WC gives zinc molybdenum nitride (Zn3MoN4) (space group Pmc2_1, No. 26) an energy relative to the Pmn21 order of 140.6 meV/atom.
GFN1-xTB (tight binding) predicts that tungsten zirconium sulfide (WZrS4) (space group P-6m2, No. 187) (remark: doubtful: it relaxed to a cell whose proportions differ from the given one's by over 8%; without LO-TO splitting) has a highest zone-center phonon frequency of 392 cm⁻¹.
MACE-MPA-0 (machine-learned potential) gives iron carbide (Fe3C2) (space group Pnma, No. 62) a bulk modulus of 159 GPa.
optB88-vdW predicts that ZrTa2C3 (space group P-3m1) (+1.6% uniaxial strain along [0001]) has a volume of 11.9 Å³ per atom.